Calculated properties

Task: estimate the r2SCAN result for tetragonal Cs3P7 [P41].
Answer: density 2.89 g/cm³, energy above competing phases -45 meV/atom and cohesive energy 3.13 eV/atom

Task: estimate the r2SCAN result for rhombohedral LaHf3N4 [R-3m].
Answer: volume 12.9 Å³/atom

Q: What does Boltzmann equation in r2SCAN give for monoclinic Ca2UO5 [C2/c]?
A: The share of the lattice thermal conductivity that is tunnelling between modes at 300 K by the Boltzmann equation in r2SCAN is 9.52 %, the ratio of the best direction's lattice thermal conductivity to the worst's at 300 K by the Boltzmann equation in r2SCAN is 1.37, the lattice thermal conductivity in r2SCAN at 300 K in the worst direction is 3.87 W/(m K), the mean width of the phonons, as a share of their frequency, at 300 K by the Boltzmann equation in r2SCAN is 2.35 % and the mean lattice thermal conductivity at 300 K by the Boltzmann equation in r2SCAN is 4.49 W/(m K).

Q: What does r2SCAN give for a (001)-oriented surface of tetragonal Y5SnTe4 [I4/m]?
A: The surface energy is 0.48 J/m2.

Task: estimate the HSE06 result for chalcopyrite ZnGeP2 [I-42d].
Answer: calculated least direct gap 2.06 eV, calculated band gap with spin-orbit coupling 1.92 eV, density 4.13 g/cm³ and energy above competing phases -36 meV/atom
When ZnGeP2 (I-42d) is measured, the smallest direct gap is 2.37 eV (chalcopyrite, 298 K), the band gap is 2.2 eV (chalcopyrite, 298 K) and the density is 4.17 g/cm³ (chalcopyrite).

Q: What does r2SCAN+U give for Mn3WO6 [R-3]?
A: The formation energy is -2.13 eV/atom.

Q: What does r2SCAN give for tetragonal Pt2CuAl [P4/mmm]?
A: The root-mean-square Fermi velocity is 7.42 10⁵ m/s, the plasma frequency along a is 3.79 eV, the plasma frequency along b is 3.79 eV and the plasma frequency along c is 5.18 eV.

Task: estimate the HSE06 result for tetragonal KScTe4 [P4/nbm].
Answer: calculated band gap 0.41 eV